DFT (PBEsol) run on Ce [Fm-3m], neutral Ce vacancy, 27-atom cell finished: density of states within about 0.4 eV of the Fermi level = 2.863 states/eV per atom
DFT (r2SCAN) run on tetragonal ZrO2(100) surface, 5.4 Å film (remark: doubtful: it includes the strain energy of another functional's geometry) finished: surface energy = 1.9 J/m2; vs observed: ZrO2 (tetragonal, P42/nmc): mean surface energy = 0.9 J/m² (nanostructure, surface enthalpy, nanocrystalline samples, area from XRD crystallite size, oxide melt solution calorimetry)
PBE+D3(BJ) run on Ga5AlN6 [No. 8], neutral vacancy on the Ga sublattice (V_{Ga}) (site 2 of 5), 36-atom cell, from the pure elements (remark: doubtful: it includes the strain energy of another functional's geometry) finished: defect formation energy = 7.5 eV
DFT (PBEsol) run on Na2BiNbO6 [No. 225] finished: mean electron mass = 0.27 m_e
PET-OMat-S (machine-learned potential) run on CdZnS2(11-20) surface [No. 156], 3.9 Å film finished: surface energy = 0.3 J/m2
GFN1-xTB (tight binding) run on In4As2PSb [No. 82] finished: highest zone-centre vibration of the computed cell = 317.3 cm⁻¹, energy of mixing from In4P3Sb and In4As3Sb in the I-42m structure = -8.929 meV/atom
DFT (PBE) run on Nb2AlC MAX phase(10-10) surface [No. 194], 10.8 Å film finished: work function = 4.0 eV
DFT (PBEsol) run on MgAl2(0001) surface [No. 164], 7.2 Å film finished: mean distance to the nearest neighbour = 2.960 Å, distance between the film's outermost nuclei = 4.942 Å, shortest distance between two atoms = 2.960 Å